Simulation summary

HgCd2Mg2Te5 (space group Cm), (001)-plane biaxial strain: +1% by r²SCAN -> longest Cd bond length in the first coordination shell 2.851 Å, ε_⊥ (normal to the (001) plane) -1.164 %
CuAu2CoGe2 (space group Immm) by GGA-PBEsol -> formation enthalpy 0.02 eV per atom
PtBa4SeI2 (space group P2/m) by mBEEF -> average DOS within approximately ±0.2 eV of the Fermi level 0.607 states/eV per atom
Fe2CrCSn (space group P4/mmm), (001)-plane biaxial strain: +1% by r²SCAN+SOC -> magnetization M 0.94 μB/atom
CdPbTe2 (space group P3m1) by GGA-PBEsol (remark: without LO-TO splitting) -> top zone-centre optical mode 145 1/cm
Ga2CaSSe3 (space group P1) by GGA-PBEsol -> cell volume per atom 24.9 A^3/atom
ScZn2LiO4 (space group I-42m) by LDA+U -> cell volume per atom 11.5 A^3/atom
HgZn2SeTe2 (space group C222) by r²SCAN-L -> average DOS within approximately ±0.2 eV of the Fermi level 0.023 states/eV per atom
Pt2RuTiSi5 (space group P3m1), uniaxial [0001] strain of +1.5%, laterally clamped by MACE-MPA-0 (machine-learned potential) -> energy relative to the unstrained structure 2.825 meV per atom, uniaxial stress (tension positive) 3.666 GPa
SnCdK2 (space group Cmcm) by HSE06 -> computed band gap 0.35 eV
CoMn2Cr (space group Fm-3m), (110)-plane biaxial strain: +0.8% by GGA-PBEsol (remark: doubtful) -> magnetization M 1.21 μB/atom
Be3Zn4S6Se (space group R3m), same cell size and shape as Cd4Be3S6Se by GGA-PBEsol -> computed band gap 1.94 eV
Al3Ag7 (space group C2/m) by LDA (remark: doubtful: the k-mesh, or the interpolation on it, may be too coarse) -> average DOS within approximately ±0.2 eV of the Fermi level 0.239 states/eV per atom
C5FeTe5 (space group C2/c) by HSE06 -> effective mass of electrons 1.86 m₀
MnHgTe2 (space group P3m1) by vdW-DF2 (remark: not the ground state) -> magnetization M 1.24 μB/atom
AgPdV2 (space group P4/mmm) by HSEsol -> computed band gap 0.00 eV
WKCs2BrCl5 (space group I4mm) by r²SCAN -> cell volume per atom 31.8 A^3/atom
TeSe2 (space group P41212) by HSE06 -> computed min. direct gap 1.570 eV, optical transition energy (median) 3.118 eV
AuAgW16 (space group C2/m) by PET-MAD-S 1.6 (machine-learned potential) -> Hill shear modulus 97.92 GPa, Hill Young's modulus E_H 258.3 GPa, Poisson's ratio (Hill) 0.319, longitudinal acoustic velocity (polycrystalline average) 4.452 km/s, S-wave velocity of the polycrystalline material 2.295 km/s, Debye temperature Θ_D from the average sound velocity 302.9 K
Si5C3Ge2 (space group P3m1) by PET-MAD-S 1.6 (machine-learned potential) -> lowest optical phonon frequency at Γ (imaginary shown as negative) 73.48 1/cm
D019 Ir3Mo, (0001)-plane biaxial strain: -1.5% by BLYP -> computed band gap 0.00 eV
Ga2Ti5 (space group C2/m) by PET-OMat-S (machine-learned potential) -> Hill shear modulus 57.22 GPa, Hill Young's modulus E_H 146.7 GPa, Poisson's ratio (Hill) 0.282, longitudinal acoustic velocity (polycrystalline average) 5.862 km/s, S-wave velocity of the polycrystalline material 3.232 km/s, Debye temperature Θ_D from the average sound velocity 422.0 K
VPd3 (space group P63/mmc), +1.5% biaxial strain in the (0001) plane by GGA-PBEsol -> energy relative to the unstrained structure 7.247 meV per atom, ⟨σ_∥⟩ (tension positive) 5.261 GPa
Sc3SiS2 (space group Immm), (001)-plane biaxial strain: +0.5% by PET-OMat-S (machine-learned potential) -> cell volume per atom 18.8 A^3/atom